DFT results

crystal & symmetry & system & method & remark & result & measured \\
\hline
LaB6 & Pm-3m & -1% biaxial strain in the (111) plane & r²SCAN & - & cell parameter a 4.135 angstrom; crystallographic density Dx 4.787 g/cm³; average nearest-neighbor distance 1.848 angstrom; shortest center-to-vertex distance in the La coordination polyhedron 3.022 angstrom; longest La bond length in the first coordination shell 3.075 angstrom; relative change in the (111) interplanar spacing 0.741 % & unstrained LaB6 (Pm-3m): a = 4.145 Å, density 4.71 g/cm³ (zone-refined, B:La = 5.75, 60 ppm C) \\
HfSi5C6 & P3m1 & - & PET-OMat-S (machine-learned potential) & - & heat of formation -0.15 eV per atom & - \\
GeSi3C6 & R3m & - & SevenNet-0 (machine-learned potential) & doubtful: it includes the strain energy of another functional's geometry & heat of formation 0.68 eV per atom & - \\
Rb2KTaO8 & I-42m & - & HSE06@PBE & - & calculated minimum vertical band gap 5.732 eV & - \\
TiSn2S3Se3 & - & nanosheet, uniaxial strain εxx = -0.5%, x ∥ shortest lattice vector & HSE06 & doubtful & conduction band minimum below the vacuum level 5.74 eV & - \\
α-quartz GeO2 & P3121 & - & GW (G0W0 from PBE) & - & calculated energy gap 5.69 eV & band gap 6.6 eV (hexagonal, quartz type) \\
LiBiO3 & R-3 & - & MACE-MPA-0 (machine-learned potential) & - & elastic stiffness coefficient c11 149.5 GPa; elastic stiffness coefficient c12 69.45 GPa; elastic stiffness coefficient c13 13.40 GPa; elastic stiffness coefficient c33 71.79 GPa; elastic stiffness coefficient c44 0.68 GPa & - \\
Ce2SnSiO8 & I-4m2 & +1% (110) biaxial strain & PBE0 & - & calculated minimum vertical band gap 3.655 eV & - \\
MgZnO2 & R-3m & -0.75% (0001) biaxial strain & PET-OMat-S (machine-learned potential) & - & lowest zone-center optical phonon frequency (negative if imaginary) 155.9 cm^-1 & - \\
GaInPSb & C2/m & - & PBEsol & - & heat of formation 0.08 eV per atom & - \\
1T-HfS2 & - & under uniaxial strain of -2% in the [1-100] direction & PBE+D3(BJ) & - & harmonic mean of the directional hole effective masses 0.580 mₑ; ΔE vs. the undeformed cell 3.955 meV per atom; longitudinal stress in uniaxial tension (+) or compression (−) -2.855 GPa & - \\
Ba2SnTiO6 & P4/mmm & +1% (110) biaxial strain & PBE & - & relative change in the (110) interplanar spacing -0.564 % & - \\
Mn3Sn & P63/mmc & spins ferromagnetic & AM05 & - & V/N 13.2 Å³/atom & - \\
NbVN2 & P3m1 & - & PBEsol & - & electronic density of states near the Fermi level (within about 0.2 eV) 0.546 states/eV per atom; mean Fermi velocity ⟨vF⟩ 2.684 10⁵ m/s & - \\
Hf3Ti2Ga3 & P63/mcm & - & PBEsol & - & cell parameter a 7.784 angstrom; unit-cell edge length c 5.388 angstrom; crystallographic density Dx 9.872 g/cm³; average nearest-neighbor distance 2.713 angstrom; shortest center-to-vertex distance in the Hf coordination polyhedron 2.720 angstrom; longest Hf bond length in the first coordination shell 3.304 angstrom & - \\
pyrite-type RuS2 & Pa-3 & started as P1 & r²SCAN+D3(BJ) & - & energy relative to the pyrite phase 0.000 meV per atom & - \\